Compound; Method; Remark; Common logarithm of the high-pressure limiting rate coefficient in cm³ molecule⁻¹ s⁻¹ at 100 °C; Common logarithm of the high-pressure limiting rate coefficient in cm³ molecule⁻¹ s⁻¹ at 200 °C; Common logarithm of the high-pressure limiting rate coefficient in cm³ molecule⁻¹ s⁻¹ at 300 °C; Common logarithm of the high-pressure limiting rate coefficient in cm³ molecule⁻¹ s⁻¹ at 400 °C
the gas-phase ligand exchange GaH(CH3)2 + SiH4 → GaH2(CH3) + SiH3CH3; transition-state theory with Eckart tunneling on PW6B95-D3(BJ)//ωB97X-D3(BJ); not checked against measurements; -29.4; -26.1; -23.8; -22.2
RhH(CO)4 + SiHCl → Rh(SiH2Cl)(CO)4 (insertion, gas phase); transition-state theory with Eckart tunneling on ωB97M-V//ωB97X-D3(BJ); "this method missed its lab check on rates; may be far slower at low pressure"; -15.1; -14.9; -14.8; -14.6